First-principles data

Calculations on a complex of Si incorporated on the Ga sublattice and a Ga vacancy in GaN (charge 0, spin 1, about C1 symmetry, nucleus: Ga with 4 N at 1.93 to 1.95 Å, 3.89 Å from the atom with the most spin, mean of 2 alike) with PBEsol on HSE06 geometries (remark: the ground state is unsure) yield a ⁶⁹Ga quadrupole coupling constant of 11.0 MHz and a Voronoi spin population of the atom of -0.002 electrons.
With HSE06, we obtain for interstitial O in β-Ga2O3 (space group C2/m) (charge -1, spin 1/2, about Ci symmetry, nucleus: Ga with 4 O at 1.81 to 1.86 Å, 6.06 Å from the atom with the most spin, mean of 2 alike) (remark: this charge is never the stable one) a ⁶⁹Ga quadrupole coupling constant of 16.5 MHz, a nuclear quadrupole coupling asymmetry η of 0.89, a Voronoi spin population of the atom of 0.001 electrons and a spin-up minus spin-down p occupation in the atom's PAW sphere of 0.001 electrons.
Calculations on P incorporated on the O sublattice in monoclinic ZnGaInO4 (space group P2/m, #10) (Ga and Zn ordered in rows, charge 0, spin 1/2, on the O site with 2 Ga and 2 Zn at a mean 2.03 Å, about Cs symmetry, nucleus: Ga with 3 O at 1.84 to 1.90 Å and 1 P at 2.21 Å, 2.21 Å from the atom with the most spin, mean of 2 alike) with HSE06 (remark: this charge is never the stable one) yield a ⁶⁹Ga quadrupole coupling constant of 21.8 MHz, a nuclear quadrupole coupling asymmetry η of 0.43, a Voronoi spin population of the atom of 0.000 electrons, a net s-electron spin within the atom's projector augmented-wave sphere of -0.004 electrons, a spin-up minus spin-down p occupation in the atom's PAW sphere of -0.005 electrons and a d-projected spin magnetization within the atom's PAW sphere of 0.002 electrons.